Computed values

| compound | case | functional | remark | lowest segregation energy, referenced to a substitutional site in bulk Mo (negative values favour segregation) [eV] |
|---|---|---|---|---|
| interfacial Hf in the Mo(110)/Ta-TaN(0001) coincidence interface (Ta-terminated TaN, WC structure type) | one solute atom per 1.05 nm², matched at 15:14 surface cells, rotated by 0.4°, TaN strained by 1.4% and -0.7% | RPBE | not checked against measurements; an idealized interface, with no sites tried inside the TaN | 0.10 |